First-principles data

the Si vacancy on the Si-terminated (112) surface of C11b WSi₂ (top atoms rearranged into the most stable geometry found in the bulk-terminated surface cell) was studied in r²SCAN (remark: not checked against measurements; may depend on the cell's size; this form of the face wouldn't be stable in equilibrium), where its harmonic TST attempt frequency for the [111̄] hop equals 9.1 THz and its magnitude of the imaginary frequency at the saddle point, along [111̄] equals 3.3 THz.